Simulation summary

crystal; symmetry; case; theory; remark; result
monoclinic HfO2; P21/c; N on O's site next to Ta on Hf's site, charge 0, at a 4-fold site of O, C1 symmetry; PBEsol at r²SCAN's lattice; -; N–Ta bond length at the defect 1.983 Å
Pd_2 cluster on 1L-WSe₂; -; lowest-energy structure found, unreacted with the surface; r²SCAN+rVV10; "this method missed its lab check; this method wrongly makes the bulk metal magnetic"; formation energy per atom with respect to bulk metal 2.12 eV
Ta; Im-3m; Sn on Ta's site; r2SCAN; -; "ΔV_rel, 216-site supercell 3.0 Å^3; d_min(defect–Ta) 2.95 Å; Bader charge on the Sn point-defect atom -0.83 e"
perovskite SrTiO₃ with 1 La_Sr and 1 Li_Sr substitutions in 4 formula units; -; most stable configuration found, fully relaxed, monoclinic Cm, pseudocubic a ≤ b ≤ c; r²SCAN+rVV10; not checked against measurements; "cell parameter a 3.826 Å; lattice parameter b 3.901 Å; length of lattice vector c 3.925 Å; formula-unit volume 58.58 Å^3; mean bridging-anion bond angle between neighbouring octahedra 163.1 °; maximum deviation of the cell angles from 90° 1.0 °"